Calculated properties

F-43m GaAs(110) on Cmc21 ZrGeTe4(010) was studied in r2SCAN+rVV10, where its work of separation equals 0.35 J/m², its shortest distance across equals 2.98 Å and its interface dipole equals 0.48 eV.